Crystal  Symmetry  Theory  Remark  net magnetization [μB per atom]
orthorhombic N5 Sc3 Zr2  Immm, No. 71  r2SCAN meta-GGA  -  0.0
hexagonal Au1 Sn1 Yb1  P-6m2, No. 187  r²SCAN+rVV10  -  0.0
rhombohedral Cd3 Se16 V1 Zn12  R3m, No. 160  r2SCAN meta-GGA  the magnetic order is undecided  0.1
monoclinic Cd1 Cu2 Ge1 S4  Pc, No. 7  r²SCAN+rVV10  -  0.0
MgAl2GeN4  I-42m  PBE0  -  0.0
orthorhombic As3 Ge3 K1  Pnma, No. 62  r2SCAN meta-GGA  -  0.0
hexagonal O5 Sr1 Zn4  P6₃mc, No. 186  r2SCAN meta-GGA  -  0.0
tetragonal Ba2 Mo1 Np1 O6  I4/m, No. 87  r2SCAN meta-GGA  -  0.0
monoclinic Ca3 O32 P8 Sn1 V4  Cm, No. 8  HSE06 hybrid DFT  the magnetic order is undecided  0.0
Li4Ge2Si3O12  R-3c  r2SCAN meta-GGA  -  0.0
triclinic Cs8 Ga1 Ge8 Se32 Sm7  P1, No. 1  HSEsol  4f moments left out  0.0
Zr5Pb3Ge  P63/mcm  r2SCAN meta-GGA  -  0.0